Within DFT-PBE, SnPb$_{2}$Ge$_{3}$(1 0 0) (space group #119) (d$_{slab}$ = 6.7 Å) is found to have a density of states within about 0.2 eV of the Fermi level of 0.395 states/eV per atom.
Within DFT (LDA), a neutral Pb-on-Te antisite (site 4 of 4) in kochkarite (PbBi4Te7) (space group P-3m1) (36-atom cell, from the pure elements) (remark: doubtful: it includes the strain energy of another functional's geometry) is found to have a formation energy of 1.85 eV.
CoFe(11-20) (space group #187) (d$_{slab}$ = 6.1 Å) was studied in DFT-PBEsol (remark: doubtful), where its largest spin moment on one atom equals 2.941 μB.
Y$_{2}$Sc$_{2}$Si$_{3}$ (space group #187) was studied in DFT-PBE (remark: doubtful: it includes the strain energy of another functional's geometry), where its formation energy equals -0.40 eV/atom.